Calculated properties

formula, space group, system, method, remark, result, expt.
ZrSn2S6, R-3, -, rVV10, doubtful: the gap is so narrow that the bands may be inverted, electron effective mass 0.51 electron masses, -
MgPbSe2, I-42d, -, r²SCANh, -, calculated band gap 1.7 eV, -
monoclinic NbTa4PtAl2, Pm, -, PET-OMAD-S (machine-learned potential), -, formation energy -0.3 eV per atom, -
CdSiP2, I-42d, -1.6% uniaxial strain along [110], GLLB-SC, -, hole mass (harmonic mean over directions) 0.343 m_e, "unstrained CdSiP2 (chalcopyrite, I-42d): hole mass = 0.7 m_e"
tetragonal WCrPd4, P4/mmm, on the lattice of WMoPd4, SCAN, -, density of states within about 0.2 eV of the Fermi level 0.942 states/eV per atom, -
monoclinic SnGe2Si3N8, Cc, -, PBEsol, without LO-TO splitting, highest zone-center phonon 1004 cm⁻¹, -
tetragonal Pt2SeO, P4/mmm, -, RPA@r²SCAN, -, formation energy 0.4 eV per atom, -
tetragonal Nb5MnPt4, P4/mmm, -, PBEsol, -, volume 16 Å³ per atom, -
KNbO3, Pm-3m, -, PBEsol, doubtful, hole mass (harmonic mean over directions) 1.449 m_e, -
cubic Ca6Cd2N, Fm-3m, +1% biaxial strain in the (111) plane, MACE-MPA-0 (machine-learned potential), -, "energy relative to the unstrained cell 1.105 meV/atom; mean in-plane stress, positive in tension 0.605 GPa", -
Ti2W7, P-3m1, +1.2% uniaxial strain along [1-100], PBEsol, -, "density of states within about 0.2 eV of the Fermi level 0.714 states/eV per atom; energy relative to the unstrained cell 1.482 meV/atom; uniaxial stress, positive in tension 2.580 GPa", -
orthorhombic Ti3V2Hf3, Immm, at 12 GPa, PBEsol, -, density of states within about 0.2 eV of the Fermi level 1.607 states/eV per atom, -